Simulation summary

Calculations on the reaction HCOOH* → COOH* + H* on Mo(110) precovered with 10.7 O per nm² (1.12 nm² cell) with optB88-vdW//rev-vdW-DF2 (remark: the same calculation in rev-vdW-DF2 missed its lab check on clean surfaces' barriers; the layer rearranges into a lower form than its reference; the layer has a lower arrangement that the search missed; the barrier may be far too high, as the path may not begin at the reactant's lowest pose; counts from the reactant's rearranged layer; the top may be too high, as its layer is in a higher form than the reactant's) yield an intrinsic activation energy of the surface step, from the adsorbed reactant of 0.84 eV and a reverse activation barrier from the separately adsorbed products of 1.36 eV.